According to GGA-PBEsol, a Ga substitutional on Ge (site 2 of 5) in Sn₆Ge₅Si (P3m1) (1 in 15) has a substitution energy of -0.38 eV.
At the SevenNet-0 (machine-learned potential) level, C substituting for N in Ti4SiN2 (Cmcm) (1 in 12) shows a substitution energy of 1.75 eV.
At the GGA-PBEsol level, the (100) facet of Ir₃Cu₄Al₃ (P2/m) (5.6 Å film) shows a work function of 4.63 eV.
According to HSE, neutral antisite Zr on the Ti sublattice in ZrTi₂PdO (I4/mcm) (30-atom cell) has a density of states within about 0.4 eV of the Fermi level of 0.598 states/eV per atom.
At the PBEsol+SOC level, a neutral vacant B site (site 3 of 3) in Fe₃B₇O₁₃Cl (R3c) (48-atom cell) shows a net spin moment of the cell of 26.98 μB, a largest spin moment on one atom of 3.822 μB and a largest orbital moment on one atom, in size of 0.137 μB.
At the GGA-PBEsol level, TlCdAsBr₆ (P312) shows a lowest optical phonon at the zone centre (negative if imaginary) of 22.61 cm⁻¹.
According to GGA-PBEsol, a W substitutional on Ti in Zr₃Ti₂Sb₃ (P6₃/mcm) (1 in 8) has a substitution energy of 1.99 eV.
According to GGA-PBEsol, the (110) facet of AgCu₄ (I4/mmm) (3.8 Å film) has a work function of 4.79 eV.
At the HSE level, Ga₆As₃P₂Sb (Cm) shows a volume of 23.2 Å³ per atom.
At the HSE level, the (010) facet of Ti₃V₂C₅ (C2/m) (6.3 Å film) shows a work function of 3.99 eV.
At the GGA-PBEsol level, FrMnBr3 (P63/mmc) (remark: not the ground state) shows an electron effective mass of 1.37 electron masses.
At the r²SCAN level, Sn3GeSi9C (Cm) shows a shear modulus (Hill average) of 52.88 GPa, a Young's modulus (Hill average) of 130.1 GPa, an energy of mixing from Ge4Si9C and Sn4Si9C in the Cm structure of 6.083 meV/atom, a Poisson's ratio (Hill average) of 0.230, a longitudinal speed of sound in a polycrystal of 6.225 km/s and a transverse speed of sound in a polycrystal of 3.686 km/s.